Calculated properties

Cl on the Ni site at the coincidence interface between NiAl(110) and O-terminated α-quartz SiO2(0001), one solute atom per 1.74 nm², matched at 15:8 surface cells, rotated by 30°, SiO2 strained by 2.9% and 0.8%
functional: r2SCAN meta-GGA
remark: not checked against measurements; an idealized interface, with no sites tried inside the SiO2; the partner has distorted; the solute relaxes over 1 Å off that site
solute binding energy at the most stable site relative to a substitutional site in bulk NiAl, negative if bound: -5.57 eV

P in place of Ni at the NiAl(110) / 3C-SiC(111) (Si-terminated) coincidence interface, substituting for Ni 1.2 Å from the interface plane, one solute atom per 1.16 nm², matched at 10:14 surface cells, rotated by 10.9°, SiC strained by 1.4% and -0.6%
functional: r2SCAN meta-GGA
remark: not checked against measurements; an idealized interface, with no sites tried inside the SiC
segregation energy relative to a substitutional site in bulk NiAl (negative = favorable segregation): -1.46 eV

S substituting for Al at the Σ3 (112)[1-10] symmetric tilt grain boundary in CsCl-type NiAl, substituting for Al 3.6 Å from the boundary plane, one solute atom per 0.80 nm²
functional: r2SCAN meta-GGA
remark: not checked against measurements
segregation energy relative to a substitutional site in bulk NiAl (negative = favorable segregation): -0.01 eV

Si substituting for Ni at the coincidence interface of NiAl(110) with two sheets of graphene, one solute atom per 1.04 nm², matched at 9:20 surface cells, rotated by 30°, graphene strained by 0.8% and -1.2%
functional: r2SCAN+rVV10
remark: not checked against measurements; an idealized interface, with no sites tried inside the graphene; a lower, rearranged form isn't counted
solute binding energy at the most stable site relative to a substitutional site in bulk NiAl, negative if bound: -1.43 eV

Cl substituting for Al at the coincidence interface of NiAl(110) with bcc Ta(110), one solute atom per 0.70 nm², matched at 2:3 surface cells, rotated by 0°, Ta strained by 0.1% and 0.1%
functional: RPBE
remark: not checked against measurements; an idealized interface, with no sites tried inside the Ta
solute binding energy at the most stable site relative to a substitutional site in bulk NiAl, negative if bound: -1.57 eV

Cl substituting for Ni at the coincidence interface of NiAl(110) with Ru(0001), substituting on the most compressed Ni site, one solute atom per 0.93 nm², matched at 8:15 surface cells, rotated by 30°, Ru strained by -0.2% and -2.2%
functional: r2SCAN meta-GGA
remark: not checked against measurements; an idealized interface, with no sites tried inside the Ru
segregation energy relative to a substitutional site in bulk NiAl (negative = favorable segregation): -0.29 eV

S_Ni substitutional defect at the coincidence-site interface of NiAl(110) and Ta-terminated WC-structured TaN(0001), one solute atom per 1.51 nm², matched at 13:20 surface cells, rotated by 16.1°, TaN strained by 1.5% and -0.6%
functional: r2SCAN meta-GGA
remark: not checked against measurements; an idealized interface, with no sites tried inside the TaN
solute binding energy at the most stable site relative to a substitutional site in bulk NiAl, negative if bound: -2.19 eV

S substituting for Al at the metastable form of the coincidence interface of NiAl(110) with N-terminated wurtzite AlN(000-1), substituting on the most open Al site, one solute atom per 0.93 nm², matched at 8:11 surface cells, rotated by 12.4°, AlN strained by 3.7% and -2.7%
functional: r2SCAN meta-GGA
remark: not checked against measurements; an idealized interface, with no sites tried inside the AlN; the clean interface may be only metastable
segregation energy relative to a substitutional site in bulk NiAl (negative = favorable segregation): -1.64 eV